HSE06 gives trigonal PdGeF6 [#163] a computed least direct gap of 4.33 eV.
r2SCAN gives tetragonal PdTi5 [#123] a bulk modulus of 117 GPa.